{"formula": "Sc-doped polar orthorhombic Hf0.5Zr0.5O2 (Pca2₁) with Sc on 6.25% of cation sites and charge-compensating vacancies on 1.56% of O sites", "case": "(001) film, +1% biaxial strain, Hf15Zr15Sc2O63 SQS cell, homogeneous polarization switching via Pbcm with O crossing the cation planes", "xc": "DFT-PBEsol", "remark": "the same calculation in r2SCAN+rVV10 missed its lab check; real films switch at far lower fields", "homogeneous-switching coercive field from the path's steepest slope, forward [MV/cm]": 16.9, "intrinsic coercive field from max. dE/dP along the path, backward switching [MV/cm]": 16.6}
{"formula": "Ba-doped polar orthorhombic ZrO2 (Pca2₁) with Ba on 3.12% of cation sites and charge-compensating vacancies on 1.56% of O sites", "case": "0% biaxially strained (111) film, disorder represented by a single Zr31BaO63 SQS, concerted polarization flip, polar and spacer layers exchanging roles", "xc": "r2SCAN+rVV10", "remark": "this method missed its lab check; real films switch at far lower fields", "homogeneous-switching coercive field from the path's steepest slope, forward [MV/cm]": 9.8, "intrinsic coercive field from max. dE/dP along the path, backward switching [MV/cm]": 7.4}